First-principles data

Calculations on CdPtSr2 in R3m, #160 with PET-MAD-S 1.6 (machine-learned potential) yield a lowest optical phonon at the zone centre (negative if imaginary) of 64.64 cm⁻¹.
With SOGGA11, we obtain for NiAg2 in P-3m1, #164 a lowest optical phonon at the zone centre (negative if imaginary) of 60.24 cm⁻¹, a reflectance at 589 nm of 64.75 %, a refractive index at 589 nm of 2.517, an extinction coefficient at 589 nm of 4.024, a refractive index at 193 nm of 0.964 and an extinction coefficient at 193 nm of 1.471.
With vdW-DF2, we obtain for AsAt3 in R-3, #148 a lowest optical phonon at the zone centre (negative if imaginary) of 25.33 cm⁻¹.
With PET-OMat-S (machine-learned potential), we obtain for CoNi5 in P4/mmm a lowest optical phonon at the zone centre (negative if imaginary) of 108.4 cm⁻¹.
With MACE-MPA-0 (machine-learned potential), we obtain for Ba4Zr3O10 in I4/mmm a lowest optical phonon at the zone centre (negative if imaginary) of 51.31 cm⁻¹.
With SevenNet-l3i5 (machine-learned potential), we obtain for TiBaTe3 in P3m1, #156 a lowest optical phonon at the zone centre (negative if imaginary) of 54.84 cm⁻¹.
With PET-OMat-S+D3(BJ) (machine-learned potential), we obtain for HSbS2 in C2/m a lowest optical phonon at the zone centre (negative if imaginary) of 41.37 cm⁻¹.
Calculations on potarite (HgPd) (applied [100]–[001] shear of +1.5%) with r2SCAN meta-GGA yield a lowest optical phonon at the zone centre (negative if imaginary) of 114.2 cm⁻¹.